compound; symmetry; system; theory; remark; apparent carrier concentration from the magnitude of the mean Hall coefficient at 295 K [×10²² cm⁻³]; Hall mobility μ_H at 295 K per nanometer of mean free path [cm2/V·s]
tetragonal Ta5Ge3; I4/mcm, No. 140; after r2SCAN structural relaxation; LAK + Boltzmann transport with a constant mean free path; "the same calculation in r2SCAN missed its lab check; the mean Hall coefficient's sign depends on the scattering that is assumed"; 0.468; 4.56
orthorhombic Li4La3Ge4; Immm, No. 71; r2SCAN-relaxed structure, a < b < c; r²SCAN+SOC + Boltzmann transport with a constant mean free path; "the same calculation in r2SCAN missed its lab check; so anisotropic that a polycrystal's value can lie far from the mean"; 0.795; 2.18
CeCo4B4-type YRh4B4; -; after r2SCAN structural relaxation; r²SCAN+SOC + Boltzmann transport with a constant mean free path; the same calculation in r2SCAN missed its lab check; 5.57; 0.784
Sc2RuSi2; C2/m; r2SCAN structure, axes b < c < a; r²SCAN+SOC + Boltzmann transport with a constant mean free path; "the same calculation in r2SCAN missed its lab check; so anisotropic that a polycrystal's value can lie far from the mean"; 3.34; 0.634